## Hf₃Al₃C₅(0001)/AlAs(110)
r2SCAN+rVV10 results
remark: this method failed a lab check: work of separation
work of separation: 1.78 J/m²